Simulation summary

Nb2V5MnSiB4 (space group Imm2) was studied in r2SCAN, where its density equals 6.36 g/cm^3, its energy above the convex hull of competing phases equals 205 meV/atom, its E_coh equals 5.85 eV per atom and its density of states at the Fermi level equals 0.60 per eV per atom. RbCoO2 (space group C2/c) was studied in r2SCAN+U, where its density equals 4.48 g/cm^3 and its energy above the convex hull of competing phases equals 23 meV/atom. In the lab, RbCoO2 (orthorhombic, Pbca) shows a density of 4.46 g/cm³ (powder, directly measured, not X-ray density). PtCu2P2 (space group Cmmm) was studied in r2SCAN+rVV10, where its total magnetic moment per atom equals 0.0 μB per atom. Within r2SCAN, Ca3YW6Si8 (space group P1) is found to have an E_form of -0.4 eV per atom. Within r2SCAN, ScAl3C3 (space group P63/mmc) is found to have an E_form of -0.5 eV per atom. Ga2O (space group P-3m1) was studied in r2SCAN, where its atomic volume equals 16 A^3/atom. TlAgF4 (space group I4_1/a) was studied in r2SCAN, where its total magnetic moment per atom equals 0.0 μB per atom. RbTiCdAs2 (space group P4_222) was studied in r2SCAN, where its E_form equals -0.7 eV per atom. Within r2SCAN+rVV10, VCu3P2 (space group Pmc2_1) is found to have an atomic volume of 13 A^3/atom. LaCrCo8Si4 (space group I4/mcm) was studied in r2SCAN (remark: the magnetic order is undecided), where its total magnetic moment per atom equals 0.6 μB per atom. Within r2SCAN, YMn4Sn (space group F-43m) is found to have a bulk modulus of 65 GPa. Within r2SCAN+rVV10, RhBi4 (space group Ia-3d) is found to have a shear elastic modulus of 15 GPa and a Young's modulus E of 41 GPa. Within HSE06, AgNb2Br2F12 (space group P-1) is found to have a computed band gap Eg of 1.6 eV. The (311) face of pyrochlore Ca2Ru2O7 was studied in r2SCAN (remark: may be polar), where its surface energy per unit area equals 1.5 J/m². Sn2VO3(BO3) (space group P2_1) was studied in r2SCAN+rVV10, where its E_form equals -2.1 eV per atom. Within r2SCAN, Sc2SbAs (space group R-3m) is found to have an E_form of -1.3 eV per atom.